Computed values

## ordered Hf0.25Ti0.75N (Pmmm)
PET-OMAD-S (machine-learned potential) results
E_form: -1.94 eV per atom

## InCa2O3F (P4/nmm)
r2SCAN+rVV10 results
remark: doubtful: it includes the strain energy of another functional's geometry
E_form: -2.82 eV per atom

## ordered ReS0.5Se0.5Te (P3m1)
rVV10 results
E_form: 0.08 eV per atom

## Ga5RuY (P4/mmm)
vdW-DF3-opt2 results
E_form: -0.48 eV per atom